Calculated properties

monoclinic Cu<sub>2</sub>TiSe<sub>3</sub> in C2/m, temperature: 300, mass of: Ti, mass: 178.5 by Boltzmann equation in r2SCAN, with Ti's mass set to 178.5 -> relative coherence contribution to the lattice thermal conductivity at 300 K (BTE, r2SCAN, one element's mass changed) 5.72 %, four-phonon contribution to the total scattering rate of heat-carrying phonons at 300 K with one element's mass modified (BTE, r2SCAN) 7.6 %, mean free path Λ<sub>50</sub> at which the normalized cumulative κ<sub>lat</sub> reaches 0.5 (r²SCAN BTE, one element's mass modified, T = 300 K) 54.4 nm, r2SCAN phonon thermal conductivity in the a direction at 300 K from Boltzmann transport theory with one element's mass artificially altered 2.17 W/(m·K), phonon thermal conductivity along the b axis at T = 300 K from r²SCAN Boltzmann transport calculations with the mass of one atomic species modified 2.80 W/(m·K), r²SCAN Boltzmann transport lattice thermal conductivity κ<sub>lat</sub> along c at 300 K with an artificial mass for one element 1.57 W/(m·K)
zinc-blende BeS in F-43m, temperature: 300, mass of: Be, mass: 6.4 by Boltzmann equation in r2SCAN, with Be's mass set to 6.4 -> relative coherence contribution to the lattice thermal conductivity at 300 K (BTE, r2SCAN, one element's mass changed) 0.00 %, four-phonon contribution to the total scattering rate of heat-carrying phonons at 300 K with one element's mass modified (BTE, r2SCAN) 9.0 %, mean free path Λ<sub>50</sub> at which the normalized cumulative κ<sub>lat</sub> reaches 0.5 (r²SCAN BTE, one element's mass modified, T = 300 K) 263.2 nm, r2SCAN phonon thermal conductivity in the a direction at 300 K from Boltzmann transport theory with one element's mass artificially altered 228.42 W/(m·K), phonon thermal conductivity along the b axis at T = 300 K from r²SCAN Boltzmann transport calculations with the mass of one atomic species modified 228.42 W/(m·K), r²SCAN Boltzmann transport lattice thermal conductivity κ<sub>lat</sub> along c at 300 K with an artificial mass for one element 228.42 W/(m·K)